gaseous [ZnBr2]2, name: zinc dibromide dimer | G0W0@ωB97X-D3(BJ)//ωB97X-D3(BJ) (remark: not checked against measurements) | binding energy of occupied level 14 (counted from the highest, with levels of like energy grouped): 25.2 eV